DFT results

The reaction Ru(EtCp)2 → C14H17Ru* + H* (by C-H scission, on the surface's metal atoms; Ru(EtCp)2 = bis(ethylcyclopentadienyl)ruthenium) at a full inhibitor layer of diethyl disulfide (bound by Et2S2 → 2 C2H5S*; 2.8 per nm²), less one molecule per cell, on bare TiN(100) (1.78 nm² cell, gas at 10 Pa) was studied in transition-state theory on rev-vdW-DF2//r2SCAN+rVV10 (remark: not checked against measurements; other bonds change too; with estimated vibrations), where its log10(k_rev/s⁻¹) at 250 °C equals 12.9.
The reaction O-H* + Mo(NMe2)4 → O-Mo(NMe2)3* + HNMe2 (Mo(NMe2)4 = tetrakis(dimethylamido)molybdenum) on amorphous HfO2 with 6.7 OH per nm² (1.19 nm² cell, gas at 10 Pa) was studied in transition-state theory on r2SCAN+rVV10 (remark: this method missed its lab check on sticking probabilities; a spin crossing wasn't calculated; its electronic state is in doubt; one patch of a glass that a learned potential made; the path was followed in a higher electronic state), where its log10(k_rev/s⁻¹) at 250 °C equals 3.8 and its log10 of the reaction probability per impingement at T = 250 °C equals 0.0.
Within transition-state theory on r2SCAN+rVV10, the reaction MoF6 → MoF4* + F* + F* at a full inhibitor layer of butanethiol (bound by BuSH → C4H9S* + ½ H2; 5.9 per nm²), less one molecule per cell, on clean (110) facet of Mo (1.54 nm² cell, gas at 10 Pa) (remark: not checked against measurements; from a constrained structure, not a true saddle; the inhibitors move aside, over an unknown barrier; with estimated vibrations) is found to have a log10(k_rev/s⁻¹) at 400 °C of 5.1 and a log10 of the reaction probability per impingement at T = 400 °C of 0.0.
The reaction C5H9O2* → C5H9O* + O* at a full inhibitor layer of pivalic acid (bound by tBuCOOH → C5H9O2* + ½ H2; 3.4 per nm²) on clean (111) facet of Cu (1.48 nm² cell) was studied in transition-state theory on r2SCAN+rVV10 (remark: this method missed its lab check on layers' densities and losses; other bonds change too; the products may lie far above their lowest places; with estimated vibrations), where its log10(k_rev/s⁻¹) at 250 °C equals 10.0.
Within transition-state theory on optB88-vdW//r2SCAN+rVV10, the reaction MoOCl4 → MoOCl3* + Cl* on bare Ru(10-10) (0.92 nm² cell, gas at 10 Pa) (remark: r2SCAN+rVV10 missed its lab check on sticking probabilities; its electronic state is in doubt; other bonds change too; r2SCAN+rVV10's magnetism here may be an artefact) is found to have a log10(k_rev/s⁻¹) at 250 °C of 3.7 and a log10 of the reaction probability per impingement at T = 250 °C of 0.0.
Within transition-state theory on ωB97M-V//r2SCAN+rVV10, the reaction O-H* + SiMe3(NMe2) → O-SiMe3* + HNMe2 (SiMe3(NMe2) = (dimethylamino)trimethylsilane) on amorphous Al2O3 with 7.2 OH/nm² (1.11 nm² cell, gas at 10 Pa) (remark: r2SCAN+rVV10 missed its lab check on sticking probabilities; one patch of a glass that a learned potential made; the saddle may be that of another motion; the slab has a lower form) is found to have a log10(k_rev/s⁻¹) at 250 °C of -2.3.
Within transition-state theory on rev-vdW-DF2//r2SCAN+rVV10, the reaction MoCl5 → MoCl4* + Cl* at a full inhibitor layer of pinacolborane (bound by HBpin → BC6H12O2* + ½ H2; 2.7 per nm²), less one molecule per cell, on clean (110) facet of W (1.48 nm² cell, gas at 10 Pa) (remark: not checked against measurements; from a constrained structure, not a true saddle; other bonds change too; with estimated vibrations) is found to have a log10(k_rev/s⁻¹) at 400 °C of 1.0.
The reaction Ru(dmpd)* + H2 → RuH* + Hdmpd on Cu2O(100) with 5.6 bridging OH per nm² (a model of copper's native oxide), carrying the product of O-H* + Ru(dmpd)2 → O-Ru(dmpd)* + Hdmpd (1.43 nm² cell, gas at 10 Pa) was studied in transition-state theory on rev-vdW-DF2//r2SCAN+rVV10 (remark: not checked against measurements; a spin crossing wasn't calculated; the precursor's own reaction is doubtful; the reference surface relaxed to a lower form), where its log10(k_rev/s⁻¹) at 250 °C equals 11.7.
Within transition-state theory on rev-vdW-DF2//r2SCAN+rVV10, the reaction MoCl5 → MoCl4* + Cl* at a full inhibitor layer of acetylacetone (enol) (bound by Hacac + OH* → C5H7O2* + H2O; 2.5 per nm²), less one molecule per cell, on OH-terminated disordered RuO2 layer on Ru(0001) at 3.8 OH/nm², modelling native ruthenium oxide (1.57 nm² cell, gas at 10 Pa) (remark: not checked against measurements; a structure isn't fully relaxed; its electronic state is in doubt; one patch of a glass that a learned potential made; with estimated vibrations) is found to have a log10(k_rev/s⁻¹) at 400 °C of 5.9.
The reaction Si-H* + MoF6 → Si-F* + MoHF5 on Si0.5Ge0.5(100)-(2×1), with one H on each dimer atom (1.22 nm² cell, gas at 10 Pa) was studied in transition-state theory on r2SCAN+rVV10 (remark: this method missed its lab check on sticking probabilities; one random arrangement of the alloy; the path was followed in a higher electronic state), where its log10(k_rev/s⁻¹) at 250 °C equals 7.6 and its log10 of the reaction probability per impingement at T = 250 °C equals -7.4.
Within transition-state theory on HSE06-D3(BJ)//r2SCAN+rVV10, the reaction Si-H* + MoCl5 → Si-Cl* + MoHCl4 at a full inhibitor layer of butanethiol (bound by BuSH + NH2* → C4H9S* + NH3; 3.4 per nm²) on Si(100)-(2×1):NH2,H (one pair per dimer, NH2 confined to one side of the dimer row) (1.18 nm² cell, gas at 10 Pa) (remark: not checked against measurements; from a constrained structure, not a true saddle; the true top may be higher; with estimated vibrations) is found to have a log10(k_rev/s⁻¹) at 400 °C of 7.3 and a log10 of the reaction probability per impingement at T = 400 °C of -5.1.
Within transition-state theory on rev-vdW-DF2//r2SCAN+rVV10, the reaction O-H* + MoF6 → O-MoF5* + HF on hydroxylated rutile SnO2(110) surface, terminal OH density 4.7 nm⁻² and bridging OH density 4.7 nm⁻² (1.29 nm² cell, gas at 10 Pa) (remark: this method missed its lab check on sticking probabilities; a lower path may exist; a proton moves first, over the path's highest saddle; other bonds change too; sensitive to the slab's thickness) is found to have a log10(k_rev/s⁻¹) at 250 °C of 10.0 and a log10 of the reaction probability per impingement at T = 250 °C of -3.8.
Within transition-state theory on rev-vdW-DF2//r2SCAN+rVV10, the reaction O-H* + Y(MeCp)3 → O-Y(MeCp)2* + MeCpH (Y(MeCp)3 = tris(methylcyclopentadienyl)yttrium) at a full inhibitor layer of (dimethylamino)trimethylsilane (bound by SiMe3(NMe2) + H* → SiC3H9* + C2H7N; 2.8 per nm²) on amorphous SiO2 with 4.1 OH/nm² (1.45 nm² cell, gas at 10 Pa) (remark: not checked against measurements; a product has no bond to the surface, and might desorb; a spectator ligand has slipped on or left its metal; one patch of a glass that a learned potential made; other bonds change too; the slab has a lower form; with estimated vibrations) is found to have a log10(k_rev/s⁻¹) at 250 °C of 6.8.
The reaction MoO2Br* + H2 → MoHO2* + HBr on amorphous Ta2O5 with 4.7 OH per nm², carrying the product of O-H* + MoO2Br2 → O-MoO2Br* + HBr (1.27 nm² cell, gas at 10 Pa) was studied in transition-state theory on optB88-vdW//r2SCAN+rVV10 (remark: not checked against measurements; one patch of a glass that a learned potential made; the precursor's own reaction is doubtful; the slab has a lower form), where its log10(k_rev/s⁻¹) at 250 °C equals 9.6, its Ea for desorption of the gaseous product (Arrhenius, 250 °C) equals 0.31 eV, its 250 °C desorption rate constant of the gaseous product, as log10(k/s⁻¹) equals 11.8 and its log10 of the reaction probability per impingement at T = 250 °C equals -16.9.
Within transition-state theory on rev-vdW-DF2//r2SCAN+rVV10, the reaction Hf(NMe2)4 → C8H23HfN4* + H* (by C-H scission, on the surface's metal atoms; Hf(NMe2)4 = tetrakis(dimethylamido)hafnium) at a full inhibitor layer of (dimethylamino)trimethylsilane (bound by SiMe3(NMe2) → SiC5H14N* + ½ H2; 1.9 per nm²), less one molecule per cell, on bare cubic TaN(100), distorted (1.54 nm² cell, gas at 10 Pa) (remark: not checked against measurements; its electronic state is in doubt; no path to this product was searched; the ideal slab's distortion is peculiar to this cell; with estimated vibrations) is found to have a log10(k_rev/s⁻¹) at 250 °C of -0.1.
Within transition-state theory on HSE06-D3(BJ)//r2SCAN+rVV10, the reaction O-H* + MoO2Cl2 → O-MoO2Cl* + HCl at a full inhibitor layer of butylphosphonic acid (bound by BuPO3H2 → PC4H10O3* + H*; 2.8 per nm²) on wz-CoO(0001) with 5.7 bridging OH nm⁻², as a model of the native oxide on cobalt (1.40 nm² cell, gas at 10 Pa) (remark: not checked against measurements; an unconfirmed saddle; its electronic state is in doubt; other bonds change too; with estimated vibrations) is found to have a log10(k_rev/s⁻¹) at 400 °C of 7.0.
The reaction Ru(tmm)(CO)3 → Ru(tmm)(CO)2* + CO (Ru(tmm)(CO)3 = tricarbonyl(trimethylenemethane)ruthenium) at a full inhibitor layer of 3-hexyne (bound by hexyne + H* → C6H11*; 2.7 per nm²) on model native oxide of Mo: a-MoO3, 4.1 OH nm⁻² (1.46 nm² cell, gas at 10 Pa) was studied in transition-state theory on HSE06-D3(BJ)//r2SCAN+rVV10 (remark: not checked against measurements; an unconfirmed saddle; one patch of a glass that a learned potential made; with estimated vibrations), where its log10(k_rev/s⁻¹) at 250 °C equals 9.4.
The reaction Ge-H* + MoOCl4 → Ge-Cl* + MoHOCl3 on H-passivated Ge(100)-2×1 with each dimer atom bonded to one H (1.28 nm² cell, gas at 10 Pa) was studied in transition-state theory on HSE06-D3(BJ)//r2SCAN+rVV10 (remark: r2SCAN+rVV10 missed its lab check on sticking probabilities), where its log10(k_rev/s⁻¹) at 250 °C equals 7.2 and its log10 of the reaction probability per impingement at T = 250 °C equals -2.4.
Within transition-state theory on optB88-vdW//r2SCAN+rVV10, the reaction Hf(MeCp)2Me2 → C14H19Hf* + H* (by C-H scission; Hf(MeCp)2Me2 = dimethylbis(methylcyclopentadienyl)hafnium) on clean (001) surface of C54-TiSi2 (1.57 nm² cell, gas at 10 Pa) (remark: r2SCAN+rVV10 missed its lab check on sticking probabilities; other bonds change too; the slab has a lower form) is found to have a log10(k_rev/s⁻¹) at 250 °C of 12.3.
Within transition-state theory on rev-vdW-DF2//r2SCAN+rVV10, the reaction MoF6 → MoF5* + F* on (0001)-oriented wurtzite ZnO with a hydroxyl-terminated surface carrying 5.6 bridged OH groups/nm² (1.08 nm² cell, gas at 10 Pa) (remark: this method missed its lab check on sticking probabilities; other bonds change too; the polar slab has an unscreened field) is found to have a log10(k_rev/s⁻¹) at 250 °C of 8.3.
The reaction C2H5O* + H2O → EtOH + OH* at a full inhibitor layer of ethanol (bound by EtOH → C2H5O* + ½ H2; 5.4 per nm²) on clean (0001) facet of Co (1.47 nm² cell, gas at 10 Pa) was studied in transition-state theory on rev-vdW-DF2//r2SCAN+rVV10 (remark: r2SCAN+rVV10 missed its lab check on layers' densities and losses; the top comes before the co-reactant splits), where its log10(k_rev/s⁻¹) at 250 °C equals 11.8 and its log10 of the reaction probability per impingement at T = 250 °C equals -6.9.
Within transition-state theory on r2SCAN+rVV10, the reaction NH2* + ethanedithiol → C2H5S2* + NH3 (ethanedithiol = 1,2-ethanedithiol) on amorphous Si3N4, surface groups: 4.3 NH2/nm² + 4.3 NH/nm² (1.16 nm² cell, gas at 10 Pa) (remark: this method missed its lab check on sticking probabilities; its edge-sharing tetrahedra may be unusually reactive; one patch of a glass that a learned potential made; the saddle covers only part of the step; the slab has a lower form) is found to have a log10(k_rev/s⁻¹) at 250 °C of 2.5.